DFT results

## Pt3Li2 (No. 12)
GGA-PBEsol results
a: 4.650 Å
lattice constant b: 2.690 Å
c lattice constant: 11.16 Å
theoretical density: 14.40 g cm⁻³
⟨dNN⟩: 2.607 Å
avg. distance from Li to its 12 NNs: 2.660 Å

## KYF4 (R-3m)
SevenNet-l3i5 (machine-learned potential) results
C44: 25.18 GPa
Voigt-Reuss-Hill Poisson ratio ν_VRH: 0.267
longitudinal sound velocity vl (polycrystalline): 4.983 km/s
polycrystalline transverse sound velocity: 2.809 km/s
θD from elastic constants: 365.0 K

## fcc Ir (Fm-3m), (110) surface, 5.5 Å film
GGA-PBE results
⟨dNN⟩: 2.569 Å
geometric slab thickness excluding atomic radii: 3.749 Å
smallest interatomic separation: 2.569 Å

## BaNbS3 (No. 194), Nb-site Zr (ZrNb), 1 in 6
GGA-PBEsol results
remark: doubtful
density of electronic states g(E) within roughly 0.4 eV on either side of the Fermi level: 0.217 states/eV per atom